Computed values

* Ba2Pd3As3 (space group Immm): PET-OMat-S (machine-learned potential) (remark: without LO-TO splitting) maximum zone-center phonon frequency (no LO-TO splitting) 212 cm^-1
* BaTaRhO6 (space group P312): r²SCAN (remark: without LO-TO splitting) maximum zone-center phonon frequency (no LO-TO splitting) 727 cm^-1